Ag4BaSb3 (P4/mmm)
functional: r2SCAN+rVV10
reflectance (450 nm): 47 %
reflectance (550 nm): 42 %
reflectance (633 nm): 38 %
reflectance (650 nm): 38 %

RhFe3Ti4 (P4/mmm)
functional: r2SCAN
log moment slope with log volume: 5.85
hydrostatic bulk modulus: 130 GPa

La4MgZn2Ga (R-3m)
functional: r2SCAN
elastic constant (C11): 80.5 GPa
elastic constant (C12): 32.8 GPa
elastic constant (C13): 23.5 GPa
elastic constant (C33): 83.3 GPa
elastic constant (C44): 17.9 GPa
elastic constant (C14): -6.5 GPa

CaAg2Na2Br6 (C2/m)
functional: r2SCAN+rVV10
electron mass (at 17° from the normal to the ab plane): 0.31 m_e
electron mass (along b): 0.32 m_e
electron mass (at 17° from a): 0.34 m_e